First-principles data

MgAg (100)/ZrSiO₄ (110) Schottky contact / r2SCAN+rVV10 with HSE06 band edges (remark: this method failed a lab check: a barrier's change between two metals on one substrate) / electron barrier 1.15 eV / hole barrier 5.34 eV
Ru₂Si deposited on Si (110) / r2SCAN with HSE06 band edges / electron barrier 0.705 eV / hole barrier 0.414 eV
Mg on ZnS(001) / r2SCAN with HSE06 band edges (remark: this method failed a lab check: a barrier's change between two contacts on one III–V crystal; this method failed a lab check: a barrier's change between two nitrides or other such compounds on Si or Ge) / electron barrier 1.16 eV / hole barrier 2.20 eV; vs lab value: Mg on ZnS: Schottky barrier for electrons = 0.82 eV (300 K, n-type)
V (110)/PbI₂ (0001) [4H polytype] Schottky contact / r2SCAN+rVV10 with HSE06 band edges (remark: this method failed a lab check: a barrier's change between two metals on one substrate) / electron barrier 0.441 eV / hole barrier 1.76 eV